SrVH$_{2}$O (#140) / r2SCAN linear response, mean field / mean-field Néel temperature by linear response 832 K
CsCoMnF$_{6}$ (#12) / r2SCAN+U (remark: the magnetic order is undecided) / net magnetic moment 0.33 μB/atom
VF3 (Cmcm) / a test of r2SCAN+U's magnetic order (no splitting calculated) / mean altermagnetic splitting in HSE06 0.000 eV
Sr$_{2}$Co$_{2}$O$_{5}$ (#125) / r2SCAN+U / formation energy -2.06 eV/atom